formula, space group, case, functional, remark, result
gaseous Ru(allyl)(CO)3⁻, -, "singlet, anion of: (allyl)tricarbonylruthenium", ωB97X-D3(BJ), -, Ru Hirshfeld charge 0.19 e; Hirshfeld charge of the allyl group -0.45 e; lowest net charge of one carbonyl ligand from Hirshfeld population analysis -0.25 e; maximum Hirshfeld partial charge among the CO ligands -0.24 e
"antipolar orthorhombic (Pbca) Hf0.5Zr0.5O2 with Gd on 12.5% of the cation sites, Ce on 6.25% of the cation sites and compensating vacancies on 3.12% of the O sites", -, "stress-free, one quasi-random Hf13Zr13Gd4Ce2O62 cell", r2SCAN+rVV10, not checked against measurements; the antipolar phase is strongly distorted; 4f levels left out, calculated band gap Eg (counting any defect levels) 2.12 eV
Al on Zn's site with added H near the interface of amorphous HfO2 on amorphous InGaZn4O7, -, 2.3 Å into the amorphous InGaZn4O7 from interface 1, HISS, one site in one model; not checked against measurements, "energy required to remove the H atom to a free atom, with the Fermi level at the VBM of amorphous InGaZn4O7 5.60 eV; detachment energy of hydrogen as a free atom when the Fermi level lies at midgap of amorphous InGaZn4O7 3.90 eV; E_bind of H (isolated-atom reference, positive = stable against loss of the atom), EF at the amorphous InGaZn4O7 CBM 2.20 eV"
wurtzite aluminum nitride, P63mc, "N-site C (CN), charge 0, spin 1/2, about Cs symmetry, nucleus: Al with 4 N at 1.89 to 1.92 Å, 4.79 Å from the atom with the most spin", DFT-HSE06, -, e²qQ/h of ²⁷Al 3.01 MHz; ηQ 0.02; spin density integrated over the atom's Voronoi cell 0.005 electrons; Ns↑ − Ns↓ in the atom's PAW sphere 0.001 electrons; spin-up minus spin-down p occupation in the atom's PAW sphere 0.003 electrons; atomic d spin population ρd (PAW sphere) 0.001 electrons